non-crystalline Sn0.58In0.42Ox; r2SCAN+rVV10 (remark: a learned potential made the glass); density: 6.63 g/cm³
non-crystalline Se0.79Ge0.21; a learned potential; density: 3.948 g/cm³; number density: 30.620 atoms/nm³; mean coordination: 2.423
non-crystalline Se0.5Te0.45As0.05; r2SCAN+rVV10 (remark: a learned potential made the glass); density: 5.11 g/cm³
amorphous Al61Zr25Ti14 oxide; r2SCAN+rVV10 (remark: a learned potential made the glass); density: 3.96 g/cm³
non-crystalline Te0.56Ge0.37Se0.07; r2SCAN+rVV10 (remark: a learned potential made the glass); density: 5.331 g/cm³; Young's modulus: 24.013 GPa; mean coordination: 2.753; mean bond length: 2.649 Å; formation energy: 0.027 eV/atom
non-crystalline Al0.56Hf0.44O1.72; r2SCAN+rVV10 (remark: a learned potential made the glass); density: 6.505 g/cm³; Young's modulus: 153.985 GPa; mean coordination of the cations: 5.440; mean bond length: 1.964 Å; formation energy: -3.468 eV/atom
non-crystalline silicon aluminum oxynitride (Al/(Si+Al) = 0.15, N/(N+O) = 0.3); a learned potential; density: 2.590 g/cm³; number density: 77.665 atoms/nm³; mean coordination of the cations: 4.012
non-crystalline Bi0.52Al0.32Zr0.16O1.58; r2SCAN+rVV10 (remark: a learned potential made the glass); density: 6.775 g/cm³; Young's modulus: 73.654 GPa; mean coordination of the cations: 5.096; mean bond length: 2.119 Å; formation energy: -2.317 eV/atom
non-crystalline aluminum silicon oxynitride (Si/(Al+Si) = 0.45, N/(N+O) = 0.28); a learned potential; density: 2.789 g/cm³; number density: 83.008 atoms/nm³; mean coordination of the cations: 4.161
amorphous silicon yttrium boron oxide (Y/(Si+Y+B) = 0.3, B/(Si+Y+B) = 0.12); r2SCAN+rVV10 (remark: a learned potential made the glass); density: 3.210 g/cm³; Young's modulus: 74.607 GPa; mean coordination of the cations: 4.633; mean bond length: 1.898 Å; formation energy: -3.185 eV/atom
non-crystalline Ge0.5Se0.24Te0.17S0.09; r2SCAN+rVV10 (remark: a learned potential made the glass); density: 4.88 g/cm³
non-crystalline aluminum silicon oxynitride (Si/(Al+Si) = 0.22, N/(N+O) = 0.08); r2SCAN+rVV10 (remark: a learned potential made the glass); density: 3.011 g/cm³; Young's modulus: 149.839 GPa; mean coordination of the cations: 4.444; mean bond length: 1.787 Å; formation energy: -2.967 eV/atom
non-crystalline Se0.328Ge0.31As0.14Si0.14S0.082; a learned potential; density: 4.017 g/cm³; number density: 36.956 atoms/nm³; mean coordination: 3.037
non-crystalline Se0.63Sb0.32Ag0.05; r2SCAN+rVV10 (remark: a learned potential made the glass); density: 5.29 g/cm³
non-crystalline silicon titanium oxynitride (Ti/(Si+Ti) = 0.05, N/(N+O) = 0.23); a learned potential; density: 2.498 g/cm³; number density: 73.792 atoms/nm³; mean coordination of the cations: 4.029
non-crystalline Ta0.54Si0.3Al0.08La0.08O2.19; r2SCAN+rVV10 (remark: a learned potential made the glass); density: 5.50 g/cm³
non-crystalline Si0.62Ge0.24B0.14O1.93; r2SCAN+rVV10 (remark: a learned potential made the glass); density: 2.564 g/cm³; Young's modulus: 54.839 GPa; mean coordination of the cations: 3.877; mean bond length: 1.625 Å; formation energy: -2.596 eV/atom
amorphous Sb43Ag7Se50; r2SCAN+rVV10 (remark: a learned potential made the glass); density: 5.54 g/cm³
non-crystalline Cu0.56B0.22P0.22; DFT-r2SCAN (remark: a learned potential made the glass); density: 5.94 g/cm³
non-crystalline hafnium zirconium lutetium silicon oxynitride (Zr/(Hf+Zr+Lu+Si) = 0.29, Lu/(Hf+Zr+Lu+Si) = 0.12, Si/(Hf+Zr+Lu+Si) = 0.08, N/(N+O) = 0.29); r2SCAN+rVV10 (remark: a learned potential made the glass); density: 7.97 g/cm³
amorphous Ta50Al31Zr19 oxide; r2SCAN+rVV10 (remark: a learned potential made the glass); density: 6.366 g/cm³; Young's modulus: 109.640 GPa; mean coordination of the cations: 5.536; mean bond length: 1.964 Å; formation energy: -3.180 eV/atom
non-crystalline S0.55As0.45; r2SCAN+rVV10 (remark: a learned potential made the glass); density: 3.22 g/cm³
amorphous Zr80B20; DFT-r2SCAN (remark: a learned potential made the glass); density: 6.30 g/cm³
non-crystalline Si0.79Al0.15P0.06O1.96; r2SCAN+rVV10 (remark: a learned potential made the glass); density: 2.295 g/cm³; Young's modulus: 68.655 GPa; mean coordination of the cations: 4.000; mean bond length: 1.634 Å; formation energy: -2.934 eV/atom